Calculated properties

LAK on r2SCAN geometries gives an O atom (bonded to 1 In and 3 Zn; 3.80 Å from the defect) at interstitial H (charge -1; as a hydroxyl; nearest metals Ga at 2.4 Å, In at 2.5 Å, Zn at 2.6 Å, In at 2.7 Å and Zn at 2.7 Å) in a-InGaZnO$_{4}$ cooled at a rate of 270 × 10¹² K/s (remark: such values missed their lab check; a learned potential made the glass; it may ionize in a larger cell; metals trap two of the electrons, and in HSE06 such forms are almost never as stable as charge +1; includes a lasting rearrangement of the glass) a ¹⁷O C_Q of 2.19 MHz.